First-principles data

We ran DFT (r2SCAN) on SrMg$_{11}$Ag [C2/m] and found that its CIE 1976 lightness is 92, its CIE a* is 0.00, its CIELAB b* is 0.00 and its CIE 1976 a,b chroma is 0.00.